sodium calcium tantalum oxide (Na₃Ca₂TaO₆) [Fddd], electrons in the conduction band / HSE06 + SOC / Seebeck coefficient at 600 K (doping 1e+18 per cm³): -658 μV/K / Seebeck coefficient at 600 K (doping 1e+19 per cm³): -461 μV/K / Seebeck coefficient at 600 K (doping 1e+20 per cm³): -273 μV/K / Seebeck coefficient at 600 K (doping 1e+21 per cm³): -121 μV/K
sodium aluminum phosphide (Na₃AlP₂) [Ibam] / r2SCAN / Frohlich coupling (hole): 3.6 / Frohlich coupling (electron): 1.7
theta-copper dialuminide / r2SCAN (remark: without LO-TO splitting) / highest zone-center phonon: 333 cm-1
tetragonal Na3PS4 [P-421c], holes / HSE06 + SOC / Seebeck coefficient at 600 K (doping 1e+18 per cm³): 702 μV/K / Seebeck coefficient at 600 K (doping 1e+19 per cm³): 504 μV/K / Seebeck coefficient at 600 K (doping 1e+20 per cm³): 310 μV/K / Seebeck coefficient at 600 K (doping 1e+21 per cm³): 137 μV/K